First-principles data

When Be2I3Cl (Cm) is calculated with r²SCAN+rVV10, the electron effective mass is 0.90 m0.